Calculated properties

compound	system	method	remark	free-surface segregation energy from an interstitial site in bulk RuAl (negative if bound), solute on the RuAl fracture surface [eV]
interstitial F at the coincidence interface of RuAl(110) with Si-terminated 3C-SiC(111)	one solute atom per 1.64 nm², matched at 13:20 surface cells, rotated by 16.1°, SiC strained by 0.8% and -1.3%	DFT (r2SCAN)	not checked against measurements; an idealized interface, with no sites tried inside the SiC; the host has moments that may be an artifact	-4.42